formula & symmetry & theory & computed band gap [eV] & experiment \\
\hline
NaBa2O & Cmme & hybrid DFT (HSE06) & 0.0 & - \\
Li$_{7}$Ca$_{4}$Bi$_{5}$ & I$\bar{4}$, no. 82 & hybrid DFT (HSE06) & 1.7 & - \\
BiGa(BO$_{3}$)$_{2}$ & R$\bar{3}$, no. 148 & DD-r2SCANH with spin-orbit coupling & 5.4 & - \\
NbTeI$_{3}$ & P2/c, no. 13 & r2SCAN+D3 & 0.7 & - \\
NaLaMg$_{7}$As$_{6}$ & P312, no. 149 & hybrid DFT (HSE06) & 1.5 & - \\
Na$_{2}$LiSn & R$\bar{3}$m, no. 166 & DFT (r2SCAN) & 0.0 & - \\
Ag$_{2}$AcBS$_{4}$ & I$\bar{4}$2m, no. 121 & hybrid DFT (HSE06) & 1.6 & - \\
Mn2I3Cl & C2 & r2SCAN+U & 3.7 & - \\
Na3BO3 & Pmmn & hybrid DFT (HSE06) & 4.5 & - \\
TaVH$_{2}$Se$_{4}$ & Pm, no. 6 & hybrid DFT (HSE06) & 1.5 & - \\
Cs$_{3}$AgAu$_{2}$Sb$_{2}$ & C2/m, no. 12 & hybrid DFT (HSE06) & 1.7 & - \\
RhTe$_{6}$I$_{3}$ & R$\bar{3}$c, no. 167 & hybrid DFT (HSE06) & 1.4 & - \\
CaB2O4 & C2 & DFT (r2SCAN) & 6.7 & - \\
Fr$_{2}$MgSnTe$_{4}$ & I$\bar{4}$2m, no. 121 & r2SCAN+rVV10 & 1.4 & - \\
LuPdAs & P$\bar{6}$2m, no. 189 & DFT (r2SCAN) & 0.0 & - \\
SrEuNI & C2/m & DFT (r2SCAN) & 0.0 & - \\
LiHS·H2O & Pmn21 & hybrid DFT (HSE06) & 5.3 & - \\
PdP$_{2}$ & Pnma, no. 62 & hybrid DFT (HSE06) & 0.0 & PdP2 (C2/c): band gap = 0.65 eV \\
alpha-PbF$_{2}$ & Pnma, no. 62 & hybrid DFT (HSE06) & 5.0 & PbF2 (phase not stated): band gap = 5.8 eV (300 K) \\
La4Cu2S3 & P-3m1 & DFT (r2SCAN) & 0.0 & - \\
Be$_{4}$Si$_{2}$O$_{7}$(OH)$_{2}$·H$_{2}$O & Imm2, no. 44 & r2SCAN+rVV10 & 6.2 & - \\
KLaBiScO$_{6}$ & F$\bar{4}$3m, no. 216 & hybrid DFT (HSE06) & 3.9 & - \\
Ni7B2C & Cmc21 & DFT (r2SCAN) & 0.0 & - \\
Pt$_{3}$Te$_{2}$Se$_{4}$ & C2/m, no. 12 & optB86b-vdW & 0.0 & - \\
LiI & P6$_{3}$/mmc, no. 194 & hybrid DFT (HSE06) & 5.4 & LiI (Fm-3m): band gap = 6.0 eV \\
Mn$_{10}$Ir$_{16}$P$_{3}$ & Cmmm, no. 65 & DFT (r2SCAN) & 0.0 & - \\
CrCoSiP & P2$_{1}$, no. 4 & DFT (r2SCAN) & 0.0 & - \\
Rb2AuSn & Cmcm & hybrid DFT (HSE06) & 0.0 & - \\
CsPbSb & Imm2, no. 44 & hybrid DFT (HSE06) & 1.1 & - \\
CrSI & Pmmn & hybrid DFT (HSE06) & 1.4 & - \\
CuBrCl$_{5}$ & P$\bar{1}$, no. 2 & r2SCAN+rVV10 & 0.8 & - \\
YbLu$_{2}$ScO$_{6}$ & R3, no. 146 & DFT (r2SCAN) & 1.1 & - \\